When SrS₂ (#140) (4.5 GPa) is calculated with PBEsol, the volume is 21.5 Å³ per atom.
When KBC (#194) is calculated with LDA (VWN), the calculated VBM–CBM gap is 0.00 eV.